Formula	Symmetry	Functional	Remark	Result
CaMg₂SbAs	P3m1	r2SCAN+SOC	The undoped crystal's own electrons and holes change the coefficient by 10 μV/K or more up to 10¹⁸ per cm³ at 900 K, and the second set's often at heavier doping and lower temperature too. Those values hang on the gap, and on giving electrons and holes the same relaxation time. r2SCAN usually makes a gap too narrow. HSE06 gives these bands a gap of 1.36 eV	intrinsic conductivity per unit relaxation time (σ/τ) at T = 600 K 7.9e-05 ×10¹⁸ per Ω m s; intrinsic conductivity per unit relaxation time (σ/τ) at T = 900 K 0.0071 ×10¹⁸ per Ω m s
terbium oxytelluride	I4/mmm	r2SCAN+SOC	-	a-axis electrical conductivity per relaxation time σ/τ of the undoped material at 900 K 0.0040 ×10¹⁸ per Ω m s; c-axis electrical conductivity per relaxation time σ/τ of the undoped material at 900 K 0.00019 ×10¹⁸ per Ω m s
AgPdO2	P2/m	r2SCAN+SOC	The undoped crystal's own electrons and holes change the coefficient by 10 μV/K or more up to 10¹⁸ per cm³ at 300 K, up to 10²⁰ at 600 K and up to 10²¹ at 900 K, and the second set's often at heavier doping and lower temperature too. Those values, of which some even have their sign reversed, hang on the gap, and on giving electrons and holes the same relaxation time. r2SCAN usually makes a gap too narrow. HSE06 gives these bands a gap of 1.23 eV	undoped electrical conductivity over relaxation time along the best-conducting direction at room temperature 0.055 ×10¹⁸ per Ω m s; undoped electrical conductivity over relaxation time along the best-conducting direction at 600 K 1.7 ×10¹⁸ per Ω m s; undoped electrical conductivity over relaxation time along the best-conducting direction at 900 K 6.4 ×10¹⁸ per Ω m s; relaxation-time-normalized conductivity at room temperature (undoped, second-highest principal value) 0.037 ×10¹⁸ per Ω m s; relaxation-time-normalized conductivity at 600 K (undoped, second-highest principal value) 1.1 ×10¹⁸ per Ω m s; relaxation-time-normalized conductivity at 900 K (undoped, second-highest principal value) 4.1 ×10¹⁸ per Ω m s
CaPtSi3	I4mm	r2SCAN+SOC	The undoped crystal's own electrons and holes change the coefficient by 10 μV/K or more up to 10²¹ per cm³ at 300 K, up to 10²¹ at 600 K and up to 10²¹ at 900 K, and the second set's often at heavier doping and lower temperature too. Those values, of which some even have their sign reversed, hang on the overlap, and on giving electrons and holes the same relaxation time	intrinsic conductivity per unit relaxation time (σ/τ) at room temperature 420 ×10¹⁸ per Ω m s; intrinsic conductivity per unit relaxation time (σ/τ) at T = 600 K 420 ×10¹⁸ per Ω m s; intrinsic conductivity per unit relaxation time (σ/τ) at T = 900 K 420 ×10¹⁸ per Ω m s